Simulation summary

triclinic MnReS4 (manganese rhenium sulfide) (#2) / vdW-DF-C09 (remark: doubtful) / effective mass of electrons 2.99 m₀
orthorhombic CdZnSiS4 (#74) / GGA-PBE / effective mass of electrons 0.16 m₀
orthorhombic ordered WSe1.5Te0.5 (#31), two-dimensional crystal, 1 layer / r²SCAN / effective mass of electrons 0.49 m₀
trigonal MoSeTe (#164), two-dimensional crystal, 1 layer / DFT-LDA / effective mass of electrons 0.63 m₀
tetragonal LiCuS (lithium copper sulfide) (#131) / GGA-PBEsol / effective mass of electrons 0.10 m₀
2H-WTe2 (P63/mmc), sheet, 4 layers / LDA (VWN) / effective mass of electrons 0.44 m₀
monoclinic Ga2Al2P3Cl3 (#5) / GGA-PBEsol / effective mass of electrons 0.17 m₀
monoclinic HfZrSn2Se8 (hafnium zirconium tin selenide) (#5) / r2SCAN+rVV10 / effective mass of electrons 0.60 m₀
orthorhombic Ba2SnPbTi4O12 (#38) / rSCAN (remark: doubtful) / effective mass of electrons 1.05 m₀
orthorhombic ZrSnSiGeO8 (#47) / GGA-PBEsol / effective mass of electrons 0.34 m₀
triclinic SnGe2S5O (#1) / r²SCAN / effective mass of electrons 0.47 m₀
hexagonal tungsten disulfide (WS2) (#194), two-dimensional crystal, 1 layer / PBE+D3(BJ) / effective mass of electrons 0.32 m₀